Calculations on bcc W asymmetric Σ27 35.4° (1 -4 1)/(-11 -4 5) grain boundary with interstitial C (MLIP stability rank 3/77 (rank 1 most stable), solute coverage 0.78 atoms/nm²) with DFT (PBEsol) (remark: not checked against measurements; the solute changed the boundary's structure) yield a solute segregation energy with respect to the most stable solute site in bulk W (negative for attraction) of -2.68 eV.